{"formula": "TiMo₂V", "sg": "F4̄3m", "xc": "hybrid DFT (HSE06)", "average DOS within approximately ±0.2 eV of the Fermi level [states/eV per atom]": 1.049, "average band velocity magnitude at EF [10⁵ m/s]": 5.338}
{"formula": "Hf2ZrGa3", "sg": "Cmmm", "xc": "hybrid DFT (HSE06)", "average DOS within approximately ±0.2 eV of the Fermi level [states/eV per atom]": 0.503}
{"formula": "ordered HfGa₀.₅Al₁.₅", "sg": "R3̄m", "xc": "WC", "average DOS within approximately ±0.2 eV of the Fermi level [states/eV per atom]": 0.350}
{"formula": "Tl₂PBi", "sg": "I4̄2d", "case": "lattice parameters set to In₂PBi values", "xc": "DFT-PBEsol", "average DOS within approximately ±0.2 eV of the Fermi level [states/eV per atom]": 0.106}
{"formula": "IrCd₂", "sg": "Fm3̄m", "xc": "DFT (r2SCAN)", "average DOS within approximately ±0.2 eV of the Fermi level [states/eV per atom]": 0.417, "average band velocity magnitude at EF [10⁵ m/s]": 6.266, "arithmetic mean of the Voigt and Reuss shear moduli [GPa]": 25.00, "Young's modulus (Voigt–Reuss–Hill average) [GPa]": 69.47, "single-crystal elastic constant C11 [GPa]": 137.6, "single-crystal elastic constant C12 [GPa]": 87.83}
{"formula": "L12 ZrRh₃", "case": "(111) in-plane biaxial strain of +2.4%", "xc": "LDA (VWN)", "average DOS within approximately ±0.2 eV of the Fermi level [states/eV per atom]": 0.970, "average band velocity magnitude at EF [10⁵ m/s]": 4.053}
{"formula": "AlNiP", "sg": "P4/nmm", "xc": "OFR2", "average DOS within approximately ±0.2 eV of the Fermi level [states/eV per atom]": 0.125}
{"formula": "Ru₄RhAl₅", "sg": "P4/mmm", "xc": "r²SCAN+rVV10", "average DOS within approximately ±0.2 eV of the Fermi level [states/eV per atom]": 0.618}
{"formula": "YHfZr₂", "sg": "P4/mmm", "xc": "DFT (LDA)", "average DOS within approximately ±0.2 eV of the Fermi level [states/eV per atom]": 1.521, "average band velocity magnitude at EF [10⁵ m/s]": 3.644}
{"formula": "Sr₂Mn₄PbGe₃", "sg": "Amm2", "xc": "DFT (LDA)", "average DOS within approximately ±0.2 eV of the Fermi level [states/eV per atom]": 0.515, "spin polarization around the Fermi energy [%]": 1.99, "highest spin moment of any atom [μB]": 2.038}
{"formula": "Zn₄Cu₂Ga", "sg": "I4/mmm", "xc": "hybrid DFT (HSE06)", "average DOS within approximately ±0.2 eV of the Fermi level [states/eV per atom]": 0.205}
{"formula": "Mg₂Sc₃Ag", "sg": "P4/mmm", "xc": "WC", "average DOS within approximately ±0.2 eV of the Fermi level [states/eV per atom]": 1.083}